ThUO2N2 in R-3m was studied in DFT-r2SCAN, where its cell volume per atom equals 13.6 Å3/atom.
BaCdS2 in Pnma was studied in r2SCAN+rVV10, where its magnetic moment per atom equals 0.00 μ_B/atom.
Within DFT-r2SCAN, LaMg2Ni9 in R-3m is found to have a magnetic moment per atom of 0.27 μ_B/atom.
Within DFT-PBEsol, CsBaAsP6 in P21 is found to have a cell volume per atom of 30.3 Å3/atom.
RbIO4 in I41/a was studied in the learned potential PET-MAD, at its own relaxed structure and not DFT's, where its volume after relaxation with a machine-learning potential only equals 19.07 Å3/atom, its formation energy after relaxation with a machine-learned potential only equals -0.677 eV per atom and its ΔE_hull from MLFF-only structural relaxation equals 121 meV per atom.
VCuAl in P63/mmc was studied in DFT-r2SCAN, where its calculated electronic band gap equals 0.00 eV.
Within DFT-PBEsol, NdThGeP in I41md is found to have a crystallographic density Dx of 7.73 g cm⁻³ and a total DOS at the Fermi energy of 0.28 per eV per atom.
Within DFT-HSE06, Y3RhTe4 in Cc is found to have a calculated electronic band gap of 1.05 eV.
Within r2SCAN+U, SrMnO3 in R-3m is found to have an E_form of -2.33 eV per atom.
CuBeS2 in I-42d was studied in DFT-r2SCAN (remark: the magnetic order is undecided), where its largest local moment equals 0.19 μB, its μ_0M_s equals 0.08 T, its Fermi-level spin polarization magnitude equals 5 % and its energy of the lowest non-ferromagnetic order relative to the ferromagnetic state equals 3.2 meV per magnetic atom.
Gd3Al11 in Immm was studied in DFT-r2SCAN, where its cell volume per atom equals 19.4 Å3/atom.
Within DFT-r2SCAN, Ce4ZrO10 in R-3m is found to have a cell volume per atom of 12.9 Å3/atom.